{"compound": "(-111)-oriented monoclinic HfO2 after surface hydroxylation (2.3 × 10¹⁴ terminal and 2.3 × 10¹⁴ bridging OH groups/cm²)", "system": "C atom (in C3H9Si; bonded to 3 H and Si; one of 3 alike) of reacted SiMe3F (split into C3H9Si (on O) and F (on Hf)), adsorbate coverage of 0.76 per nm²", "method": "HSE06 ΔSCF on r2SCAN+rVV10 geometries", "remark": "not checked against measurements; other products may be lower", "core-level C 1s binding-energy shift (relative to C bonded to 3 H and Si in gaseous SiMe3F) [eV]": -0.31}
{"compound": "germanium (Ge)", "space_group": "Fd-3m, no. 227", "system": "ordered alloy with gallium at a site fraction x = 1/16 on the germanium sublattice, R3m Ge15Ga cell, zero net charge, [111] tensile loading, transverse and shear stresses relaxed", "method": "r2SCAN", "shortest interatomic distance d(Ge–Ge) at the highest stress for pairs that were neighbours before straining [Å]": 2.5, "maximum Ge-Ge distance at maximum stress among pairs that are neighbors at zero strain [Å]": 2.90, "shortest Ge–Ga bond length at peak stress among bonds present in the unstrained crystal [Å]": 2.53, "longest Ge-Ga distance at maximum stress among pairs that are neighbours in the undeformed lattice [Å]": 2.75}
{"compound": "clean InP(001) (2×4) surface reconstructed with mixed dimers", "system": "reaction H2Se(g) → SeH* + H* (dissociative adsorption; SeH goes to the In atom and H to the P atom) at the two atoms of one dimer (bare In and bare P), computational cell spanning 2.77 nm^2", "method": "transition-state theory on r2SCAN+rVV10", "remark": "this method missed its lab check on barriers", "base-10 logarithm of the forward reaction rate (s⁻¹ per vacant site) for the gaseous reactant at 1 Torr and 550 °C": 4.5, "base-10 logarithm of the forward reaction rate (s⁻¹ per vacant site) for the gaseous reactant at 1 Torr and 700 °C": 4.2, "log10 k for the surface reaction of the adsorbed reactant (k in s⁻¹, 400 °C)": 11.0, "log10 k for the surface reaction of the adsorbed reactant (k in s⁻¹, 550 °C)": 11.1, "log10 k for the surface reaction of the adsorbed reactant (k in s⁻¹, 700 °C)": 11.2}
{"compound": "Ru(CH3)Cp(CO)2 adsorbed on Ru(0001) precovered with 10.1 O per nm²", "system": "periodic surface cell of 1.59 square nanometres", "method": "rev-vdW-DF2", "remark": "this method missed its lab check on clean surfaces", "energy of adsorption (negative = exothermic) [eV]": -1.24}
{"compound": "cubic nickel (Ni)", "space_group": "Fm-3m, no. 225", "system": "freestanding nanowire (growth direction [110], diameter 0.87 nm), periodic cell of 14 atoms, current parallel to the wire, at 300 K", "method": "PBEsol", "remark": "not checked against measurements", "ballistic quantum conductance at ΔE_F = -0.2 eV [G₀]": 12.2, "ballistic quantum conductance at ΔE_F = -0.1 eV [G₀]": 12.5, "ballistic quantum conductance at ΔE_F = +0.1 eV [G₀]": 12.1, "ballistic quantum conductance at ΔE_F = +0.2 eV [G₀]": 11.3}
{"compound": "initially bare TiN(100) surface with N replaced by 3 F (1.4 per nm²)", "system": "recoil ejection of F from the surface, single recoil event of 9.946 eV, F knocked outward at 0° to the surface normal, starting 2.01 Å below the highest atom, 5 F-Ti bonds to the substrate, 0.71 nm² supercell at 0 K", "method": "r2SCAN molecular dynamics", "magnetic moment from the spin density inside the F's atomic spheres at a simulation time of 50.36 fs [Bohr magnetons]": 0.00, "magnetic moment from the spin density inside the F's atomic spheres at a simulation time of 60.09 fs [Bohr magnetons]": 0.31, "magnetic moment from the spin density inside the F's atomic spheres at a simulation time of 72.62 fs [Bohr magnetons]": 0.37}
{"compound": "bare θ-TaN(0001), ending in Ta", "system": "surface Ta atom (bonded to 3 N, and to 2 O and Cl of the adsorbate; level with the adsorbate-free surface's top heavy atom) beside reacted MoO2Cl2 (split into ClMo (on Ta), 2 × O (on Ta) and Cl (on Ta)), adsorbate coverage of 1.12 per nm²", "method": "RPBE ΔSCF on r2SCAN+rVV10 geometries", "remark": "its lab check passed, but had no case like this; the surface is metastable, as it has a lower form; its calibration, in a metal, may not carry over; other products may be lower", "Ta 4f7/2 binding energy (referenced to the Fermi level, calibrated to one measured line) [eV]": 23.38}
{"compound": "[Zr(C6H5O7)(OH)2(H2O)2]⁻(aq)", "system": "capped octahedral, singlet, ligand bound by 1 alcohol O and 2 carboxyl O, protonated at carboxyl O; ligand, in any protonation state: citrate", "method": "B3LYP-D4/C-PCM with no outer waters", "highest vibrational wavenumber in the harmonic approximation [cm⁻¹]": 3822}
{"compound": "interstitial H in amorphous In-Sn-Zn oxide (In:Sn:Zn = 3:1:2)", "method": "DD-PBE0", "remark": "a learned potential made the glass; leaves out levels buried in the valence band", "standard deviation over sites of the occupied Kohn-Sham level of H, charge -1 [eV]": 0.16}
{"compound": "a-Ta2O5 (4.7 OH/nm²)", "system": "O atom (in C2H3O2; bonded to C; accepting an H bond from O) of reacted acetic acid (split into C2H3O2 (on Ta) and H (on O)), adsorbate coverage of 0.79 per nm²", "method": "r2SCAN ΔSCF on r2SCAN+rVV10 geometries", "remark": "not checked against measurements; one small patch, and a learned potential made the glass; the surface is metastable, as it has a lower form; other products may be lower", "E_B(O 1s) − E_B(O 1s, O bonded to C in AcOH gas) [eV]": -1.90, "initial-state contribution to the O 1s core-level shift relative to O bonded to C in gas-phase AcOH [eV]": -0.24, "O 1s BE shift due to final-state effects, referenced to O bound to C in AcOH vapor [eV]": -1.66}
{"compound": "a-InGaZnO (In:Ga:Zn = 5:1:6)", "system": "O atom (bonded to 2 In and 1 Zn at 1.91 to 2.16 Å), undefected host, quenched structure no. 7", "method": "r2SCAN with semicore states", "remark": "such values missed their lab check; a learned potential made the glass", "oxygen-17 quadrupolar coupling C_Q [MHz]": 4.11}
{"compound": "Re on In's site in free-standing monolayer InSe", "method": "r2SCAN+rVV10", "remark": "a lower bound, as the guest's own compounds aren't counted; not checked against measurements", "defect formation energy in the neutral charge state, In-rich limit, hcp Re reference [eV]": 4.21, "defect formation energy in the neutral charge state, Se-rich limit, hcp Re reference [eV]": 3.01}
{"compound": "reaction IrCp(CO)2* + H* → Ir(CO)2* + CpH* on Ir(211) precovered with 5.5 H per nm²", "system": "periodic surface cell of 1.82 square nanometres", "method": "r2SCAN+rVV10//rev-vdW-DF2", "remark": "the same calculation in rev-vdW-DF2 missed its lab check on clean surfaces' barriers; an adsorbate's ring lies on the surface, and has nearly left its metal; the barrier may be too low, as DFT didn't follow the whole path; only an estimate, as no saddle converged", "ΔE‡ from the separately adsorbed reactants [eV]": 1.18}
{"compound": "polar orthorhombic (Pca21) ZrO2 with Al on 3.12% of the cation sites and H on 1.56% of the anion sites", "system": "stress-free, one quasi-random Zr31AlO63H cell, lowest unconstrained path found for polarization reversal in 32 formula units", "method": "r2SCAN", "remark": "not checked against measurements", "activation barrier for ferroelectric switching [meV per formula unit]": 31.4}
{"compound": "amorphous In-Ga-Zn oxide (In:Ga:Zn = 1:4:1)", "system": "O atom (bonded to 1 In, 2 Ga and 1 Zn; 3.32 Å from the defect) at an O vacancy holding one H (charge -1; as H on metal; the missing O was bonded to 1 In and 2 Ga; nearest metals In at 1.7 Å, Ga at 1.9 Å, Ga at 1.9 Å, Ga at 3.2 Å and Ga at 3.6 Å)", "method": "r2SCAN", "remark": "not checked against measurements; a learned potential made the glass; metals trap two of the electrons, and in HSE06 such forms are almost never as stable as charge +1; without the cell's charged background, about 0.2 eV higher per unit of positive charge; with the core hole its sign may differ", "initial-state O 1s binding energy relative to the average for oxygen in the defect-free film [eV]": 0.35, "initial-state oxygen 1s core-electron binding energy minus that of the same atom without the defect [eV]": -0.06}
{"compound": "atomic H adsorbed on Al-terminated RuAl(100) precovered with 9.3 Al per nm²", "system": "periodic surface cell of 1.07 square nanometres", "method": "r2SCAN+rVV10//rev-vdW-DF2", "remark": "the same calculation in rev-vdW-DF2 missed its lab check on clean surfaces; the clean surface was searched harder than the layer", "E_ads − E_ads(clean surface), positive if weaker [eV]": -0.08}
{"compound": "amorphous In-Zn oxide (In:Zn = 1:1)", "system": "In atom (with a share of the trapped electrons; neighbours O at 2.11, 2.11 and 2.18 Å; nearest metal Zn at 2.90 Å; 1.37 Å from the defect) at an O vacancy (charge 0; the missing O was bonded to 2 In and 2 Zn; nearest metals In at 1.4 Å, Zn at 1.7 Å, In at 2.6 Å, Zn at 2.7 Å and Zn at 3.0 Å)", "method": "HSE06 on r2SCAN geometries", "remark": "such values missed their lab check, which had only other elements; a learned potential made the glass; it may ionize in a larger cell", "C_Q(¹¹⁵In) [MHz]": 409, "asymmetry parameter of the nuclear quadrupole interaction": 0.22}
{"compound": "GaAl3P4", "space_group": "P-43m", "system": "Cd on Al's site, an ordered alloy, with the pure elements as reservoirs", "method": "r2SCAN with HSE06 band edges", "remark": "not checked against measurements", "defect formation enthalpy with the Fermi energy at midgap [eV]": 1.73, "equilibrium charge state for a mid-gap Fermi level [e]": -1}
{"compound": "cubic yttrium sesquioxide", "system": "pair made of a substitutional Ge impurity at the Y site and interstitial O, lowest-energy structure taken separately for each charge", "method": "HSE06", "remark": "the supercell may bias an open shell's anisotropy; not checked against measurements", "lowest of the three principal elastic dipole components, charge +2, Fermi level pinned to the VBM (positive = lattice dilation) [eV]": -5.2, "middle principal elastic dipole moment at charge +2, Fermi level at VBM (sign convention: positive expands the crystal) [eV]": -4.1, "elastic dipole tensor, max. principal value (q = +2, E_F at VBM, > 0 for expansion) [eV]": 2.3}
{"compound": "hexagonal tantalum nitride Ta5N6", "space_group": "P63/mcm, no. 193", "system": "carbon trapped by the nitrogen vacancy, C coordinated by 5 Ta and 1 N", "method": "RPBE on rescaled r2SCAN geometries", "remark": "not checked against measurements; the real crystal is probably full of vacancies, unlike this ideal one", "binding energy of interstitial carbon to the vacancy excluding ZPE (positive for attraction) [eV]": 5.07, "energy released when the vacancy captures an interstitial C atom (positive if exothermic, with r²SCAN zero-point correction) [eV]": 5.08}
{"compound": "β-Si3N4(0001) with 6.0 OH/nm² and 6.0 NH/nm²", "system": "band of the rock of CH3 bonded to Si (mixed with the antisymmetric Si-C stretch of CH3 bonded to Si; the 2nd highest in wavenumber of 3 such; 2 modes per cell) at the reacting site after the step O-H* + SiMe3(NMe2) → O-SiMe3* + HNMe2, slab model with a cell area of 1.5 nm²", "method": "rev-vdW-DF2", "remark": "not checked against measurements; the product may have lower forms", "I_IR per cell (E ⊥ surface) [km/mol]": 0.6}
{"compound": "amorphous indium gallium oxide with an atomic In:Ga ratio of 1:2", "system": "Ga atom (bonded to 5 O; 3.92 Å from the defect) at an O vacancy (charge 0; the missing O was bonded to 2 In and 1 Ga; nearest metals In at 1.8 Å, Ga at 1.8 Å, In at 2.5 Å, Ga at 3.6 Å and Ga at 3.6 Å)", "method": "LAK on r2SCAN geometries", "remark": "such values missed their lab check; a learned potential made the glass", "gallium-71 quadrupolar coupling C_Q [MHz]": 16.8}
{"compound": "amorphous SiO2 with a surface OH density of 4.1 nm⁻²", "system": "loss peak (mostly the C-C stretch of CH3 bonded to C) in the infrared difference spectrum (after less before, reacting groups only, field normal to the surface, 20 cm-1 line width) of the step (O)2Hf(NEtMe)2* + H2O → (O)2Hf(NEtMe)(OH)* + HNEtMe (earlier: Hf(NEtMe)4 binds at O-H and loses NEtMe as HNEtMe, then the grafted group loses NEtMe as HNEtMe to another O-H), slab model with a cell area of 1.5 nm²", "method": "r2SCAN+rVV10", "remark": "not checked against measurements; one small patch, and a learned potential made the glass; the product may have lower forms", "lost infrared intensity, normalised to one cell and quoted for a single line of matching height [km/mol]": 180}
{"compound": "CuAu-I ordered GaInAs2", "space_group": "P-4m2, no. 115", "system": "pair made of a substitutional C impurity at the As site and an interstitial H atom, In and Ga in alternate (001) planes (the real alloy is mostly random), charge 0, Cs symmetry, local vibrational mode: the 4th highest of 6", "method": "r2SCAN", "remark": "the structure may be metastable in r2SCAN", "kinetic energy distribution (KED) fraction for the C atom in the defect": 0.80, "kinetic energy distribution (KED) fraction for the H atom in the defect": 0.12, "kinetic energy fraction of the mode localized on a Ga neighbor at 2.01 Å from the defect C": 0.07, "polar angle θ of the displacement relative to c (defect C) [deg]": 41}
{"compound": "gaseous La(SiMe3)Cl2", "system": "name: dichloro(trimethylsilyl)lanthanum", "method": "r2SCAN-D4//ωB97X-D3(BJ)", "remark": "not checked against measurements", "vertical ionization potential [eV]": 7.40, "ionization energy (adiabatic) [eV]": 6.63, "EA (vertical) [eV]": 0.84, "adiabatic electron affinity (AEA) for forming the rearranged anion [eV]": 1.27, "E(neutral) − E(anion) at the rearranged anion geometry [eV]": 1.53}
{"compound": "O vacancy with 2 N in place of 2 O beside it near the interface of Al2SiO5 on GaN(0001)", "system": "0.8 Å into amorphous Al2SiO5 from interface 1 (Ga face, (0001), of GaN)", "method": "HSE06", "remark": "one site in one model; involves a charge at which two N have bonded as N2 or its anion; the defect moves or rebonds away from this site", "net spin moment, q = +4 [Bohr magnetons]": 0.00}
{"compound": "Rh(acac)(cod) adsorbed on Rh(211) precovered with 5.6 Al per nm²", "system": "1.78 nm² cell, acac: acetylacetonate, cod: 1,5-cyclooctadiene", "method": "rev-vdW-DF2", "remark": "it may split as it lands", "nearest surface Al distance from adsorbate Rh [Å]": 2.68, "shortest bond from adsorbate Rh to surface Rh [Å]": 2.80, "nearest surface Al distance from adsorbate O [Å]": 1.87, "nearest surface Rh distance from adsorbate C [Å]": 2.19, "r_max(C–C), adsorbate-internal bonds [Å]": 1.54, "adsorbate Rh–O bond length [Å]": 2.28}
{"compound": "Si-site As near the boundary between SiO2 and polar-face 4H-SiC", "system": "2.5 Å into the amorphous SiO2 from interface 2, the C face, (000-1), of 4H-SiC against SiO2, at a site bonded to 1 C + 3 O", "method": "HSE06", "remark": "one site in one model", "net spin moment, q = -1 [Bohr magnetons]": 0.00, "nearest-neighbor distance of the As atom, to O, charge state -1 [Å]": 1.746, "IAO partial charge on As (charge state -1) [e]": 1.33}
{"compound": "dissociation of adsorbed SiH2Cl2 into adsorbed SiHCl2 and H on F-covered, Si-terminated tetragonal WSi2(112) (14.5 F nm⁻²)", "system": "periodic surface cell of 1.24 square nanometres", "method": "r2SCAN+rVV10//rev-vdW-DF2", "remark": "the same calculation in rev-vdW-DF2 missed its lab check on clean surfaces' barriers; the layer has a lower arrangement that the search missed; the surface itself rearranges; counts from the reactant's rearranged layer; may include a further rebuilding of the surface", "transition-state energy referenced to the vapour-phase reactant [eV]": 0.63, "transition-state destabilization relative to the clean surface, both energies referenced to the gas (positive = less stable) [eV]": 0.72}
{"compound": "cubic cadmium(II) selenide (CdSe)", "space_group": "F-43m, no. 216", "system": "decohesion between adjacent (110) planes", "method": "r2SCAN", "remark": "this method missed its lab check; leaves out plastic flow and lattice trapping", "Griffith fracture toughness K_Ic (min. over crack front orientations) [MPa m^0.5]": 0.178, "maximum Griffith mode-I fracture toughness over crack-front directions [MPa m^0.5]": 0.197}
{"compound": "one helium atom introduced into the amorphous Ta36Si14N50 structure", "system": "in one cell, at the highest saddle of the easiest endless path, with nearby atoms Si 1.85, N 1.93, N 2.03, Si 2.11, Ta 2.63, Ta 2.69 Å away, without zero-point energy", "method": "r2SCAN", "remark": "not checked against measurements; the glass itself settled at a site, which makes this unsure; a most stable site has a host atom moved to another place, and a lower one may have been missed; for H in metallic glasses such barriers are mostly above the measured ones; a learned potential made the glass", "diffusivity activation energy (E_a) [eV]": 1.90}
{"compound": "cleavage of SiH3Cl* into SiH3* + Cl* on a NiSi2(111) slab terminated by Si and pre-covered by 5.2 CH2CHCH2 per nm²", "system": "periodic surface cell of 1.15 square nanometres", "method": "RPBE//rev-vdW-DF2", "remark": "the surface itself rearranges; the layer has a lower arrangement that the search missed; the layer rearranges into a higher form than its reference, and a lower one may exist; the search may have missed a lower arrangement of the layer; only an estimate, as no saddle converged; the reactant is unbound in this method, so this means little", "energy barrier for the surface reaction from the adsorbed initial state [eV]": 3.10}